Computed values

Substitutional rhodium on the tin site (RhSn) in rutile SnO2 (P4_2/mnm, No. 136) (spin-polarized, total moment 1 μB at charge state 0 and 0 μB at charge state -1) was studied in hybrid DFT (HSE06) (remark: such values missed their lab check), where its emission FWHM at 0 K for hole capture in charge state -1 equals 0.50 eV.
Within DFT (PBEsol), the band of the W-O stretch of OH bonded to Ga and W (one mode per cell) at the reacting site after the step O-WF5* + H2O → O-WF4(OH)* + HF (earlier: WF6 binds at O-H and loses F as HF) on a-InGaZnO4 terminated by OH at an areal density of 6.9 nm⁻² (supercell cross-section 1.2 nm²) (remark: such values missed their lab check in r2SCAN+rVV10; one small patch, and a learned potential made the glass; the product may have lower forms) is found to have a harmonic vibrational wavenumber ν̃ of 409 cm^-1.
A Ga atom (bonded to 4 O; 2.77 Å from the defect) at an O vacancy holding one H (charge +1; as H on metal; the missing O was bonded to 3 Ga; nearest metals Ga at 1.8 Å, Ga at 1.8 Å, Ga at 2.0 Å, Zn at 2.9 Å and Ga at 3.0 Å) in a-GaZnO (Ga:Zn = 5:1) was studied in DFT (r2SCAN) (remark: such values missed their lab check; a learned potential made the glass), where its NQCC C_Q for Ga-71 equals -9.0 MHz and its η (EFG) equals 0.57.
The recoil ejection of Al(OH) from the surface of hydroxylated α-Al2O3(0001), with 5.1 terminal OH and 5.1 bridging OH per nm² (center-of-mass impulse on Al(OH) along the outward normal, with its Al atom 2.31 Å below the highest atom and 3 Al-O bonds to the substrate, cell area 1.37 nm², T = 0 K) was studied in r2SCAN molecular dynamics (remark: not checked against measurements), where its estimated outward kinetic energy E_k retained by Al(OH) after ejection by a recoil of 14.98 eV equals 0.39 eV and its estimated outward kinetic energy E_k retained by Al(OH) after ejection by a recoil of 15.8 eV equals 1.34 eV.
Within r2SCAN+rVV10, a C atom (in C8H21N2Si; bonded to 2 H, N and C; one of 4 alike) of reacted SiH2(NEt2)2 (split into C8H21N2Si (on Cu and O) and H (on Cu)) on clean Cu2O(111) surface (adsorption density 0.81 nm⁻²) (remark: another termination may be more stable; the surface is metastable, as it has a lower form; includes a rearrangement of the slab; other products may be lower) is found to have a bond length d(C-H) of 1.10 Å, a bond length d(C-N) of 1.46 Å, a bond length d(C-C) of 1.52 Å and a height relative to the topmost heavy atom of the surface before adsorption of 3.8 Å.
Within binary-encounter-Bethe (BEB) theory on G0W0 levels//ωB97X-D3(BJ), gaseous AlMe2(NMe2) (name: (dimethylamido)dimethylaluminium) (remark: not checked against measurements) is found to have a total EI cross section (10 eV) of 0.267 Å², a total EI cross section (12 eV) of 0.964 Å², a total EI cross section (15 eV) of 2.84 Å², a total EI cross section (20 eV) of 7.20 Å², a total EI cross section (30 eV) of 13.2 Å² and a total EI cross section (50 eV) of 17.8 Å².
Within DFT (r2SCAN), a Ga atom (bonded to 4 O; 3.50 Å from the defect) at interstitial H (charge -1; as H on metal; nearest metals Ga at 1.5 Å, Ga at 2.5 Å, Ga at 2.8 Å, Ga at 3.2 Å and Ga at 3.4 Å) in amorphous Ga2O3 (remark: such values missed their lab check; a learned potential made the glass; usually not the lowest form at this charge) is found to have a NQCC C_Q for Ga-71 of 12.6 MHz and a η (EFG) of 0.75.
One impact of a neutral 5 eV H atom on rearranged form of amorphous Si3N4 with F and NH (incident along the normal, aimed at a point 0.1 Å from the highest Si atom, on a line that passes 0.69 Å from F 0.6 Å above the top and 0.10 Å from Si 0.8 Å below the top, slab at 0 K) was studied in r2SCAN molecular dynamics (remark: the total energy wasn't well conserved; one trajectory, not a mean; a learned potential made the glass), where its maximum Si recoil energy in the slab equals 0.16 eV, its maximum N recoil energy in the slab equals 0.07 eV, its maximum F recoil energy in the slab equals 0.70 eV and its maximum H recoil energy in the slab equals 0.05 eV.
O migration toward the interior of CoAl at its Al/Co-terminated (110) facet (initial state: most stable subsurface site down to 2.15 Å, final state: most stable site 2.15–4.3 Å deep, moving atom: the most weakly adsorbed of 7 O per cell (10.3 nm⁻²), others remain adsorbed) was studied in RPBE on rescaled rev-vdW-DF2 geometries (remark: not checked against measurements; metastable, as a structure with another adatom moved lies lower; not the effective barrier, as the route passes a lower minimum that would trap the atom), where its transition-state energy relative to the initial state, excluding zero-point energy equals 1.30 eV.
Within DD-PBE0, one F atom replacing one O atom in amorphous In-Ga-Zn oxide (In:Ga:Zn atomic ratio 1:3:6) (avg. over sites) (remark: a learned potential made the glass; not checked against measurements; a lower hop is often missed; one hop doesn't show how mobile it is) is found to have a minimum migration barrier for a single F hop in the +1 charge state of 1.39 eV.
wurtzite GaN with Sr on 4.17% of the cation sites and Ti on 4.17% of the cation sites (stress-free, one quasi-random Ga44Sr2Ti2N48 cell) was studied in HSE06 on r2SCAN+rVV10 geometries (remark: this method missed its lab check), where its calculated band gap (counting any defect levels) equals 3.00 eV.
Within PBEsol ΔSCF on r2SCAN+rVV10 geometries, a C atom (bonded to H, 2 C and Ru; one of 10 alike) of intact adsorbed RuCp2 on amorphous HfO2 with 6.7 F per nm² (coverage 0.84 per nm²) (remark: not checked against measurements; one small patch, and a learned potential made the glass; the surface is metastable, as it has a lower form) is found to have a core-level C 1s binding-energy shift (relative to C bonded to H, 2 C and Ru in gaseous RuCp2) of 0.36 eV.
Within hybrid DFT (HSE06), Si on C's site near the interface of SiO2 on the polar faces of 4H-SiC (model 3) (0.5 Å into the 4H-SiC from interface 2, the C face, (000-1), of 4H-SiC against SiO2, at a site bonded to 4 Si) (remark: one site in one model) is found to have a total spin moment in charge state 0 of 0.00 μB, a nearest-neighbor distance of the Si atom, to O, charge state 0 of 1.632 Å and an intrinsic atomic orbital charge, Si atom, q = 0 of 0.41 e.
Mo(N(CH3)2)4 adsorbed on the (321) face of molybdenum precovered with 7.2 carbon atoms per square nanometre (cell cross-section 1.67 nm^2) was studied in r2SCAN+rVV10//rev-vdW-DF2 (remark: the same calculation in rev-vdW-DF2 missed its lab check on clean surfaces; the surface itself rearranges; an adsorbed state may be short-lived), where its adsorbate binding energy (negative = attractive) equals -4.94 eV.
The band of the Hf-N stretch of NH2 bonded to Hf and N (one mode per cell) at the reacting site after the step O-HfCl3* + N2H4 → O-HfCl2(NHNH2)* + HCl (earlier: HfCl4 binds at O-H and loses Cl as HCl) on hydroxylated α-cristobalite SiO2(101) (single silanols, 4.9 OH/nm²) (supercell cross-section 1.6 nm²) was studied in rev-vdW-DF2 (remark: such values missed their lab check in r2SCAN+rVV10; the product may have lower forms; less sure, as it couples to atoms that were held), where its harmonic vibrational wavenumber ν̃ equals 348 cm^-1.
An aluminum-vacancy complex (AlC–VC) in C (Fd-3m, No. 227) (charge -1, spin 1, about D3d symmetry, nucleus: C with 4 C at 1.51 to 1.55 Å, 1.51 Å from the atom with the most spin, mean of 12 alike) was studied in PBEsol on HSE06 geometries, where its ¹³C Fermi contact term a equals -1.85 MHz, its ¹³C anisotropic hyperfine parameter b (A∥ = a + 2b) equals 0.84 MHz and its integrated spin magnetization in the atom's Voronoi volume equals 0.010 electrons.